Measurements on Si (Fd-3m) find a smallest direct gap of 3.4 eV (298 K, at Γ). elemental silicon-I was studied in HSE06, where its calculated minimum vertical band gap equals 3.311 eV.

CdMgSSe in P3m1 (-0.75% biaxial strain in the (0001) plane) was studied in HSE06@PBE, where its calculated minimum vertical band gap equals 2.531 eV.